Simulation summary

## Ti(N(CH3)2)3 adsorbed on N/Ti-terminated TiN(100)
rev-vdW-DF2 results
shortest Ti-N distance (adsorbate Ti, surface N): 1.98 Å
shortest bond from adsorbate Ti to surface Ti: 2.86 Å
shortest N-Ti distance (adsorbate N, surface Ti): 2.28 Å
longest Ti-N bond length in the adsorbate: 2.05 Å
longest C-N bond length in the adsorbate: 1.47 Å
Ti–C bond distance in the adsorbate: 2.65 Å